| compound | space group | case | method | result |
|---|---|---|---|---|
| Ga6AlP3As4 | R3m | - | PET-OMAD-S (machine-learned potential) | lowest zone-center optical phonon frequency (negative if imaginary) 34.68 cm⁻¹; mean κ_lat (T = 300 K) 25.35 W/m-K; κ_lat ⊥ c at room temperature 28.63 W/m-K; c-axis component of the lattice thermal conductivity tensor at room temperature 18.80 W/m-K; average lattice thermal conductivity of the isotopically pure crystal at room temperature 25.86 W/m-K |
| Cl | P21/c | at 3 GPa | DFT (LDA) | lowest zone-center optical phonon frequency (negative if imaginary) 81.63 cm⁻¹ |
| L12 TiAl3 | Pm-3m | +1% uniaxial strain along [110], other dimensions held | DFT-PBEsol | lowest zone-center optical phonon frequency (negative if imaginary) 256.1 cm⁻¹ |
| C1 Zn2 | P6_3/mmc, hexagonal | - | SevenNet-0 (machine-learned potential) | lowest zone-center optical phonon frequency (negative if imaginary) 35.66 cm⁻¹ |
| Ba1 F6 Ni1 | R-3m, rhombohedral | uniaxial [1-100] strain of +2% | DFT-PBEsol | lowest zone-center optical phonon frequency (negative if imaginary) -27.63 cm⁻¹; average high-frequency dielectric constant 3.151; static refractive index n(0) averaged over directions 1.775 |
| CaMgZn2Al | I-4m2 | - | SG4 | lowest zone-center optical phonon frequency (negative if imaginary) 107.7 cm⁻¹ |
| Ti3Cu | Immm | - | PET-OMat-S (machine-learned potential) | lowest zone-center optical phonon frequency (negative if imaginary) 41.67 cm⁻¹ |
| LiSc2TaO6 | R3 | +2.25% biaxial strain in the (0001) plane | DFT-r2SCAN | lowest zone-center optical phonon frequency (negative if imaginary) 155.2 cm⁻¹ |
| Al4 N3 P1 | Pm, monoclinic | (001) biaxial strain, ε∥ = +3%, ε⊥ = 0 | HISS | lowest zone-center optical phonon frequency (negative if imaginary) 182.8 cm⁻¹ |
| As3 Ga5 In1 Sb3 | P3m1, trigonal | - | DFT-PBEsol | lowest zone-center optical phonon frequency (negative if imaginary) 28.69 cm⁻¹; mean κ_lat (T = 300 K) 12.91 W/m-K; κ_lat ⊥ c at room temperature 14.62 W/m-K; average lattice thermal conductivity of the isotopically pure crystal at room temperature 13.08 W/m-K |
| B2 V1 | R-3m, rhombohedral | - | DFT-HSE06 | lowest zone-center optical phonon frequency (negative if imaginary) 293.7 cm⁻¹ |
| Al1 Ca3 N3 | P4/mmm, tetragonal | - | DFT-r2SCAN | lowest zone-center optical phonon frequency (negative if imaginary) 120.7 cm⁻¹ |
| F2 I1 K1 | P6_3/mmc, hexagonal | (10-10) biaxial strain, ε∥ = +3%, ε⊥ = 0 | LDA+SOC | lowest zone-center optical phonon frequency (negative if imaginary) -30.88 cm⁻¹ |
| Sr2SSe | R-3m | - | DFT-PBEsol | lowest zone-center optical phonon frequency (negative if imaginary) 103.1 cm⁻¹; mean κ_lat (T = 300 K) 7.108 W/m-K; κ_lat ⊥ c at room temperature 7.033 W/m-K; c-axis component of the lattice thermal conductivity tensor at room temperature 7.257 W/m-K; average lattice thermal conductivity of the isotopically pure crystal at room temperature 7.258 W/m-K |
| As5 In6 P1 | C222, orthorhombic | - | DFT-PBEsol | lowest zone-center optical phonon frequency (negative if imaginary) 48.79 cm⁻¹; mean κ_lat (T = 300 K) 20.04 W/m-K; average lattice thermal conductivity of the isotopically pure crystal at room temperature 20.07 W/m-K |
| Hf2ZrIn | P4/mmm | - | DFT-PBEsol | lowest zone-center optical phonon frequency (negative if imaginary) 80.08 cm⁻¹ |
| Ba2 Bi1 I1 | R-3m, rhombohedral | - | SG4 | lowest zone-center optical phonon frequency (negative if imaginary) 53.09 cm⁻¹ |
| Pt2 S2 Se4 Sn1 | Cm, monoclinic | - | r2SCAN+D3(BJ) | lowest zone-center optical phonon frequency (negative if imaginary) 69.06 cm⁻¹ |
| Ca1 Cd1 Pt2 Sr1 | Imm2, orthorhombic | - | DFT-r2SCAN | lowest zone-center optical phonon frequency (negative if imaginary) 75.72 cm⁻¹ |
| As1 Ga1 In1 P1 | P-4m2, tetragonal | uniaxial [001] strain of +0.75% | PET-OMat-S (machine-learned potential) | lowest zone-center optical phonon frequency (negative if imaginary) 50.90 cm⁻¹ |
| MgZnRh2N2 | P4/mmm | - | PET-OMAD-S (machine-learned potential) | lowest zone-center optical phonon frequency (negative if imaginary) 66.62 cm⁻¹ |
| Hf1 O4 Sr2 | Pbam, orthorhombic | biaxially strained by -1.5% in the (001) plane | DFT-PBEsol | lowest zone-center optical phonon frequency (negative if imaginary) 60.27 cm⁻¹ |
| Ag1 B1 C4 N4 | P-43m, cubic | uniaxially strained by -3% along [001], zero transverse strain | DFT-r2SCAN | lowest zone-center optical phonon frequency (negative if imaginary) -32.51 cm⁻¹; average high-frequency dielectric constant 2.505; static refractive index n(0) averaged over directions 1.583; ne − no -0.014 |
| Fe1 Ga1 Hf1 Ir1 | F-43m, cubic | - | DFT-HSE06 | lowest zone-center optical phonon frequency (negative if imaginary) 182.8 cm⁻¹ |